PW91 predicts that Al in Fm-3m has a density of states within about 0.2 eV of the Fermi level of 0.390 states/eV per atom and a mean Fermi velocity of 15.03 10⁵ m/s.
PW91 predicts that PbTi₂HfO₆ (lead titanium hafnium oxide) in #155 has a density of states within about 0.2 eV of the Fermi level of 0.427 states/eV per atom, a spin polarisation near the Fermi level of 57.69 % and a largest spin moment on one atom of 0.699 μB.